{"formula": "amorphous SiO₂ with 4.1 OH per 100 Å² of surface", "case": "reaction [C2H3O2]* + Ru(dmpd)2 → dmpd* + [C2H3O2]Ru(dmpd) (Ru(dmpd)2 = bis(2,4-dimethylpentadienyl)ruthenium) at a full inhibitor layer of acetic acid (bound by AcOH + OH* → C2H3O2* + H2O; 3.4 per nm²), 1.45 nm² periodic slab, gas held at 10 Pa", "xc": "transition-state theory on rev-vdW-DF2//r2SCAN+rVV10", "remark": "not checked against measurements; a higher saddle may lie on the way; from a constrained structure, not a true saddle; one patch of a glass that a learned potential made; the slab has a lower form; with estimated vibrations", "log10 of the rate constant from the adsorbed state in s⁻¹ at 250 °C": -21.7}
{"formula": "Si(100)-(2×1), with one H on each dimer atom", "case": "reaction Si-H* + Si3H8 → Si-SiH3* + SiH3(SiH3), 1.18 nm² cell, gas at 10 Pa", "xc": "transition-state theory on HSE06-D3(BJ)//r2SCAN+rVV10", "remark": "r2SCAN+rVV10 missed its lab check on sticking probabilities", "log10 of the net turnover frequency in s⁻¹ at 150 °C, neglecting competing reactions": -19.4, "log10 of the net turnover frequency in s⁻¹ at 250 °C, neglecting competing reactions": -15.7, "log10 of the net turnover frequency in s⁻¹ at 350 °C, neglecting competing reactions": -13.2, "log10 of the net turnover frequency in s⁻¹ at 450 °C, neglecting competing reactions": -11.3}
{"formula": "dissociation of CF₃CO⁺ into CF₃⁺ and CO in the gas phase", "case": "parent molecule: trifluoroacetyl radical", "xc": "ωB97M-V//ωB97X-D3(BJ)", "remark": "not checked against measurements", "ΔE of dissociation at 0 K [eV]": 0.64}
{"formula": "IGZO (InGaZnO₄)", "sg": "P2/m, No. 10", "case": "Li(Zn), ordered cation sublattice, most stable configuration taken separately for each charge state", "xc": "DD-r2SCAN", "remark": "not checked against measurements", "relaxation volume in charge state -1 with the Fermi level at the valence band maximum [Å³]": -3.4, "relaxation volume for q = -1, EF at the CBM [Å³]": -7.1, "dE_f/dε_∥ ((001) biaxial strain, tension positive, charge state -1, EF = E_VBM) [meV/%]": -54, "formation energy strain slope, uniaxial tension ∥ [100], q = -1, EF − E_VBM = 0 [meV/%]": -10}
{"formula": "amorphous Al₂O₃ with 7.2 OH per 100 Å² of surface", "case": "MoO2Cl2 adsorbed on a full inhibitor layer of acetic acid (bound by AcOH + OH* → C2H3O2* + H2O; 5.4 per nm²), less one molecule per cell,, 1.11 nm² periodic slab, gas held at 10 Pa", "xc": "transition-state theory on HSE06-D3(BJ)//r2SCAN+rVV10", "remark": "not checked against measurements; one patch of a glass that a learned potential made; the reference layer relaxed to a lower form; the slab has a lower form; with estimated vibrations", "log10 θ_mol,eq (fractional, non-reactive) at 400 °C": -4.5}
{"formula": "magnesia (MgO)", "sg": "Fm3̄m, No. 225", "case": "P(O)", "xc": "DD-RSH-CAM", "remark": "the host's gap may be too wide; this method missed its lab check", "trap level Et − Ev (3+/0) [eV]": 3.59, "trap depth Ec − Et (3+/0) [eV]": 4.94, "trap level Et − Ev (0/1−) [eV]": 4.41, "trap depth Ec − Et (0/1−) [eV]": 4.12}
{"formula": "the reaction Al(N(CH3)2)Cl* → Al(N(CH3)2)* + Cl* on Al/Co-terminated CoAl(110)", "xc": "harmonic transition-state theory on rev-vdW-DF2", "remark": "this method missed its lab check on barriers", "lg(k_fwd/s⁻¹) at 200 °C": 8.2, "lg(k_fwd/s⁻¹) at 300 °C": 9.1, "lg(k_fwd/s⁻¹) at 400 °C": 9.7, "base-10 logarithm of the per-site reverse rate constant in s⁻¹ at 300 °C and unit coverages": 8.7}
{"formula": "amorphous mixed oxide of indium, gallium and zinc in the atomic proportions 2:1:2", "case": "O atom (bonded to 2 In, 1 Ga and 1 Zn; 3.77 Å from the defect) at interstitial H (charge +1; as a hydroxyl; nearest metals Ga at 2.3 Å, Ga at 2.3 Å, Zn at 2.7 Å, In at 2.8 Å and Zn at 3.0 Å)", "xc": "r2SCAN", "remark": "not checked against measurements; a learned potential made the glass; without the cell's charged background, about 0.2 eV higher per unit of positive charge; with the core hole its sign may differ", "initial-state oxygen 1s core-electron binding energy minus its mean value in the film without defects [eV]": 0.10, "O 1s BE shift (initial state only, same atom, defective minus pristine) [eV]": 0.16}
{"formula": "interfacial Sn in the Cu(111)/bcc-Ta(110) coincidence-lattice supercell", "case": "interfacial solute density of one atom per 0.78 nm², 14:10 surface cells in coincidence at 10.2°, tantalum layer strained by 3.1% and -2.7%", "xc": "r2SCAN", "remark": "not checked against measurements; an idealized interface, with no sites tried inside the Ta; the conductor would break within itself first", "solute energy on the Ta cleavage surface minus that on a substitutional site in bulk Cu (negative means segregation) [eV]": -1.27}
{"formula": "β-Si3N4(0001) with 6.0 OH and 6.0 NH per nm², carrying the product of Ru(dmbd)(CO)3 → Ru(dmbd)(CO)2* + CO", "case": "reaction Ru(dmbd)(CO)2* + H2 → RuH(CO)2(dmbd·H)*, A = 1.50 nm² per cell", "xc": "ωB97M-V//r2SCAN+rVV10", "remark": "not checked against measurements; a lower path may exist; the saddle may be that of another motion; the slab has a lower form", "ETS − EIS, with the adsorbed state as initial state (IS) [eV]": 0.88, "transition-state level, with the zero of energy at the separated reactants [eV]": 0.79}
{"formula": "titanium mononitride (TiN)", "sg": "Fm3̄m, No. 225", "case": "freestanding (100) thin film (t = 0.64 nm), slab of 3 atomic layers, ordered N adlayer (5.6 atoms/nm²) on the top surface, 300 K, transport along [001]", "xc": "r2SCAN", "remark": "not checked against measurements; the adsorbed layer is unstable against desorbing as molecules", "ballistic Landauer conductance per width [G₀/nm]": 6.93, "ballistic conductance per unit area [×10¹⁵ S/m²]": 0.846, "ballistic conductance per unit area relative to bulk": 0.751, "fraction of bulk conductivity at the same constant scattering time": 0.580, "ballistic conductance relative to the clean film along the same crystal direction": 0.790}
{"formula": "hexagonal gallium(III) nitride", "case": "Clᵢ diffusion, path: the lowest for long-range travel within one plane, charge -1", "xc": "r2SCAN", "remark": "a rival form or path lies close; not checked against measurements", "migration volume ΔVm = ∂Em/∂P [Å³]": 4.9, "dE_m/dε for in-plane biaxial strain, (001) plane (ε > 0 in tension) [meV/%]": -154, "smallest signed change in migration barrier per unit tensile strain over all orientations, uniaxial stress along [100] [meV/%]": -63, "upper limit over orientations of the slope of hopping barrier versus tensile strain, uniaxial loading along [100] [meV/%]": -30}
{"formula": "the reaction Al(CH3)3I* → Al(CH3)3* + I* on Mo(110)", "xc": "rev-vdW-DF2", "remark": "this method missed its lab check; an adsorbate has partly split; a pose with a barely broken bond is lower; further bonds break past the saddle", "transition-state energy relative to the adsorbed reactant [eV]": 0.06}
{"formula": "polar Pca2₁ ZrO₂ containing In on 6.25% of cation sites together with compensating O-site vacancies on 1.56% of O sites", "case": "σ = 0, Zr₃₀In₂O₆₃ SQS (one configuration), monodomain, direction 1 = longest axis, direction 3 = +P defined from the fluorite structure", "xc": "r2SCAN", "remark": "not checked against measurements", "33 component of the piezoelectric strain tensor d [pm/V]": -1.3, "31 component of the piezoelectric strain tensor d [pm/V]": -3.6, "32 component of the piezoelectric strain tensor d [pm/V]": -2.5, "15 component of the piezoelectric strain tensor d [pm/V]": -2.7, "24 component of the piezoelectric strain tensor d [pm/V]": 8.8, "substrate-clamped piezoelectric response d33,f along c [pm/V]": -3.17}
{"formula": "wurtzite AlN with Zn on 8.33% of the cation sites and V on 4.17% of the cation sites", "case": "stress-free, one quasi-random Al42Zn4V2N48 cell, single domain", "xc": "r2SCAN", "remark": "not checked against measurements", "stiffness coefficient C11 [GPa]": 379, "stiffness coefficient C12 [GPa]": 136, "stiffness coefficient C13 [GPa]": 108, "stiffness coefficient C33 [GPa]": 359, "stiffness coefficient C44 [GPa]": 112}
{"formula": "cluster of 2 Ag atoms on adsorbate-free Ge(100) in the p(2×2) buckled-dimer reconstruction", "case": "non-reacted adsorption configuration", "xc": "HSE06+D3(BJ)//r2SCAN+rVV10", "remark": "the same calculation in r2SCAN+rVV10 missed its lab check; an atom lies within the surface", "energy of the heaped or upright form less the flat-lying form [eV]": 0.63}